monoclinic Al7 In1 N8 in Cm, monoclinic, nickel dopant on an aluminum site, ordered-alloy cell, site 2a, N coordination number 4, mean interatomic distance to these N atoms 1.91 Å; HSE06 hybrid DFT (remark: a charge may not be stable; this method missed its lab check); lowest stable charge -2 e
rhombohedral ZnInGaO4 (IGZO) in R3m, rhombohedral, beryllium dopant on an indium site; r2SCAN with HSE06 band edges (remark: this method missed its lab check); lowest stable charge -1 e
Ge (germanium), substitutional cobalt; DD-RSH-CAM (remark: a charge may not be stable; a further charge may be stable; this method missed its lab check); lowest stable charge -2 e
LiNbO3-type lithium metatantalate, antimony dopant on a tantalum site; HSE06 hybrid DFT (remark: a further charge may be stable); lowest stable charge -2 e
2H-tungsten(IV) selenide in P63/mmc, hexagonal, calcium dopant on a tungsten site; DD-RSH-CAM (remark: a charge may not be stable; a further charge may be stable); lowest stable charge -2 e
AlAs (aluminium arsenide), magnesium in an interstitial position; r2SCAN with HSE06 band edges (remark: a further charge may be stable; a lower state may be missing; the guest may have taken a host atom's site); lowest stable charge 0.00 e
corundum (aluminum(III) oxide), germanium dopant on an aluminum site; r2SCAN with HSE06 band edges (remark: a charge may not be stable; this method missed its lab check); lowest stable charge -3 e
ScAl7N8 in Cm, Sb on Al's site, an ordered alloy, on the 2a site with 4 N neighbours at a mean 1.91 Å; DD-RSH-CAM (remark: a charge may not be stable; a further charge may be stable); lowest stable charge -4 e